Si(111), with one H on each top Si atom, etch step (*Si)3Si(OH) + H2O(g) → (*Si)2Si(OH)2 + *SiH (H2O breaking the Si-Si back bond), 1.15 nm² cell by rev-vdW-DF2//r2SCAN+rVV10 (remark: not checked against measurements) → E$_{ads}$ = E(surface + reactant) − E(surface) − E(reactant) -0.44 eV, energy of reaction (infinitely separated reactants to product) -0.10 eV